DFT results

DFT (PBE) gives AlIn2O6Sc (space group R3) (remark: doubtful: it includes the strain energy of another functional's geometry) an energy of mixing from ScIn3O6 and ScAl3O6 in the R3 structure of 24.34 meV/atom. r2SCAN0 gives Al2InO6Sc (space group R3) (remark: doubtful: it includes the strain energy of another functional's geometry) an energy of mixing from ScIn3O6 and ScAl3O6 in the R3 structure of 11.15 meV/atom.